First-principles data

r2SCAN gives rock-salt magnesium selenide (210) (MgSe termination above MgSe) a direction-averaged surface stress (tensile positive) of 0.6 N/m.
r2SCAN with HSE06 band edges gives Co on Zr's site in CuInZrSe3 (Cmcm) (remark: further charges may be stable) a 0–0 transition energy for hole capture starting from charge state -3 of 0.46 eV, a structural relaxation energy after a defect of charge -3 captures a hole of 0.32 eV, a mean phonon energy ħω for hole capture at q = -3 of 10 meV, a lower bound on the HR factor for hole capture at charge -3 of 32.9 and a classical activation barrier to radiationless hole capture at a centre of charge -3 of 0.01 eV.
r2SCAN predicts that Ca<sub>8</sub>Ga<sub>2</sub>Al (100) (C2/m) (half a plane of Ca termination above Ca and Ga) has an E<sub>vac</sub> − E<sub>F</sub> of 2.72 eV.
r2SCAN with HSE06 band edges predicts that a missing aluminum atom in Ga<sub>3</sub>AlN<sub>4</sub> (Pm) has a (-3/-2) thermodynamic transition level above the valence band edge of 2.62 eV and a (-3/-2) thermodynamic transition level below the conduction band edge of 1.10 eV.